Simulation summary

According to BLYP, a (010)-oriented Al<sub>6</sub>RhIr<sub>5</sub> surface [Cmmm] (6.3 Å film) (remark: doubtful: it includes the strain energy of another functional's geometry) has a surface formation energy of 1.34 J/m2.
At the LDA level, BaPdGa [P213] (remark: doubtful: it includes the strain energy of another functional's geometry) shows a formation energy from the elements of -0.66 eV/atom.